{"formula": "reaction AlH3(N(CH3)3)* → AlH3* + N(CH3)3* on Al-terminated θ-CuAl2(001) precovered with 2.2 acac per nm²", "case": "1.83 nm² cell, acac: acetylacetonate", "xc": "r²SCAN+rVV10//rev-vdW-DF2", "remark": "the same calculation in rev-vdW-DF2 missed its lab check on clean surfaces' barriers; the layer has a lower arrangement that the search missed; the surface itself rearranges; the layer rearranges into a higher form than its reference, and a lower one may exist; only an estimate, as no saddle converged", "saddle-point energy with respect to the gaseous reactant [eV]": -0.36}
{"formula": "the reaction MoO2Br2* → MoOBr2* + O* on Mo(110) precovered with 10.7 O per nm²", "case": "1.12 nm² cell", "xc": "RPBE//rev-vdW-DF2", "remark": "the layer has a lower arrangement that the search missed; the saddle has no imaginary mode on a rigid slab; the layer rearranges into a higher form than its reference, and a lower one may exist; an earlier saddle may be higher", "saddle-point energy with respect to the gaseous reactant [eV]": 0.10, "coverage-induced shift of the transition-state energy from its clean-surface value, both relative to the gas phase [eV]": 3.08}